Simulation summary

* polar o-phase (Pca21) ZrO2 (111) film with 5 layers of metal ions and vacuum on both sides, polar axis c, with 1 H2O taken up on each face and 1 × (H⁺ taken off on the positive face and H⁺ added on the negative face) per 46 Å² cell: r2SCAN+rVV10 (remark: not checked against measurements) mean M–(μ_2-O) bond distance on the face with positive bound charge 2.03 Å, average Bader charge of 2-fold coordinated O on the positive polar surface -1.28 e, mean M–(μ_3-O) bond distance on the face with positive bound charge 2.18 Å, average Bader charge of 3-fold coordinated O on the positive polar surface -1.33 e, mean M–(μ_4-O) bond distance on the face with positive bound charge 2.20 Å, average Bader charge of 4-fold coordinated O on the positive polar surface -1.35 e
* polar o-phase (Pca21) HfO2 (001) film with 6 layers of metal ions and vacuum on both sides, polar axis c, 1×2 cell, with 1 × (O²⁻ added on the positive face and O²⁻ taken off on the negative face) per 52 Å² cell: r2SCAN+rVV10 (remark: not checked against measurements) mean M–(μ_2-O) bond distance on the face with positive bound charge 1.98 Å, average Bader charge of 2-fold coordinated O on the positive polar surface -1.26 e, mean M–(μ_4-O) bond distance on the face with positive bound charge 2.23 Å, average Bader charge of 4-fold coordinated O on the positive polar surface -1.37 e
* polar o-phase (Pca21) Hf0.5Zr0.5O2 (001) film with 6 layers of metal ions and vacuum on both sides, polar axis c, Hf and Zr in alternate planes, 1×2 cell, with 1 × (OH⁻ added on the positive face and H⁺ added on the negative face) per 53 Å² cell: r2SCAN+rVV10 (remark: not checked against measurements) mean M–(μ_2-O) bond distance on the face with positive bound charge 1.98 Å, average Bader charge of 2-fold coordinated O on the positive polar surface -1.25 e, mean M–(μ_3-O) bond distance on the face with positive bound charge 2.11 Å, average Bader charge of 3-fold coordinated O on the positive polar surface -1.34 e, mean M–(μ_4-O) bond distance on the face with positive bound charge 2.26 Å, average Bader charge of 4-fold coordinated O on the positive polar surface -1.38 e
* 6-cation-layer brookite TiO2(100) slab in vacuum, indexed on a 9.2 × 5.4 × 5.1 Å cell, in-plane lattice relaxed, with areas as cut, bare: r2SCAN+rVV10 (remark: not checked against measurements) mean surface M–(μ_2-O) bond distance 1.83 Å, average Bader charge of 2-fold coordinated surface O -1.07 e, mean surface M–(μ_3-O) bond distance 1.95 Å, average Bader charge of 3-fold coordinated surface O -1.17 e